[r²SCAN+rVV10] α-cristobalite SiO2(101) with 4.9 single silanols per nm², reaction O-H* + SiMe3(NHSiMe3) → O-SiMe2(NHSiMe3)* + CH4 (first ligand exchange), 1.63 nm² cell: highest occupied level of the slab (after the step, with any gaseous product gone, relative to vacuum) = -6.51 eV, lowest unoccupied level of the slab (after the step, with any gaseous product gone, relative to vacuum) = -1.20 eV, change in the cell's outward dipole (after the step, with any gaseous product gone, from the surface before the step) = 0.38 e Å
[r²SCAN+rVV10] H-terminated Si(111) (one H per surface Si atom), etch step (*Si)Si(OH)3 + H2O2(g) → *Si(OH) + Si(OH)4(g) (H2O2 breaking the last Si-Si back bond; once the site has reacted with 2 H2O), simulation box with 1.15 nm² in-plane area (remark: its k-points omit Γ, so the gap may be too wide): highest occupied level of the slab (before the step, relative to vacuum) = -4.87 eV, lowest unoccupied level of the slab (before the step, relative to vacuum) = -3.36 eV